Computed values

Within PW91, V6GeSi in Pm-3 (remark: doubtful) is found to have a density of states within about 0.4 eV of the Fermi level of 1.152 states/eV per atom.
Within DFT (LDA), V_P^0 (next to 3 Mo and 3 W) in TaWMo2P4 in Cm (calculated in a cell of 24 atoms) is found to have a density of states within about 0.4 eV of the Fermi level of 0.550 states/eV per atom.
Within PBE+D3, Si_Al (site 1 of 4) in CuAl7 in C2/m (on 1 of 21 sublattice sites) is found to have a density of states within about 0.4 eV of the Fermi level of 0.365 states/eV per atom.
Sr3Ca5 in I4/mmm was studied in DFT-PBEsol, where its density of states within about 0.4 eV of the Fermi level equals 1.235 states/eV per atom.
Within DFT-PBEsol, lithium auride in R-3m is found to have a density of states within about 0.4 eV of the Fermi level of 0.226 states/eV per atom.
W_Ta (site 2 of 2) in ZrTa2C3 in C2/m (12.5% W doping) was studied in DFT-PBEsol, where its density of states within about 0.4 eV of the Fermi level equals 0.317 states/eV per atom.
Within r²SCAN+D3(BJ)-ATM, Ti_Mo^0 in TiMo in Cmmm (calculated in a cell of 32 atoms) is found to have a density of states within about 0.4 eV of the Fermi level of 1.103 states/eV per atom.
marcasite-type copper diselenide was studied in DFT-r2SCAN, where its density of states within about 0.4 eV of the Fermi level equals 0.482 states/eV per atom.
In3NAs2 in P3m1 was studied in rev-vdW-DF2, where its density of states within about 0.4 eV of the Fermi level equals 0.136 states/eV per atom.
Within DFT (LDA), HfMoN2 in P-6m2 is found to have a density of states within about 0.4 eV of the Fermi level of 0.299 states/eV per atom.
Within DFT-PBEsol, O_N (next to 3 Hf, 1 Ti and 2 Zr) in Hf2ZrTiN4 in P-1 (on 1 of 16 sublattice sites) is found to have a density of states within about 0.4 eV of the Fermi level of 0.362 states/eV per atom.
Within DFT-PBE, Zn substituting for Si in Zr3Mo3Si2 in R32 (under -2% of biaxial strain in the (0001) plane ({111} on the underlying cubic axes), 25% Zn) is found to have a density of states within about 0.4 eV of the Fermi level of 0.968 states/eV per atom.
Within revPBE, N substituting for O in InCu3O2 in R-3m (1 in 8) is found to have a density of states within about 0.4 eV of the Fermi level of 0.176 states/eV per atom.
Within DFT-PBEsol, hcp aluminium is found to have a density of states within about 0.4 eV of the Fermi level of 0.410 states/eV per atom.
Within DFT-r2SCAN, Li_Ni (next to 4 Mn and 8 Ni) in MnFeNi6 in P4/mmm (biaxial ε_∥ = -2% on (001), 16.7% Li) is found to have a density of states within about 0.4 eV of the Fermi level of 0.515 states/eV per atom, a spin polarisation near the Fermi level of -44.04 %, a net spin moment of the cell of 9.811 μB and a largest spin moment on one atom of 3.688 μB.
C15 TiCo2 in Fd-3m was studied in DFT (LDA), where its density of states within about 0.4 eV of the Fermi level equals 1.339 states/eV per atom.